Simulation summary

F on Sb's site in free-standing monolayer antimonene (buckled honeycomb) was studied in dielectric-dependent range-separated hybrid r2SCAN, where its most stable charge with Fermi level in mid gap equals 0.00 e, its highest stable charge equals 0.00 e and its lowest stable charge equals -1 e.

the gas-phase dissociative electron attachment e⁻ + Mo(C4H6)(CO)2 → Mo(CO)2⁻ + 1,3-C4H6 (ligand: butadiene) was studied in CCSD(T)//ωB97X-D3(BJ) (remark: not checked against measurements), where its thermochemical threshold energy at 0 K equals 1.67 eV.

Erbium at the aluminum position (ErAl) in Ga7AlAs8 [F-43m] (an ordered alloy) was studied in r²SCAN, where its Bader charge of the Er atom (defect charge 0) equals 1.70 e.

Within r²SCAN, germanium at the yttrium position next to an interstitial hydrogen atom (Ge_Y–H_i) in cubic Y2O3 (charge +2, C1 symmetry, atom: the defect's H, with 1 O and 3 Y as neighbours) is found to have a single-atom (Einstein) wavenumber (stiffest axis, with all other atoms held) of 3210 cm-1, a single-atom (Einstein) wavenumber (middle axis, with all other atoms held) of 933 cm-1 and a single-atom (Einstein) wavenumber (softest axis, with all other atoms held) of 871 cm-1.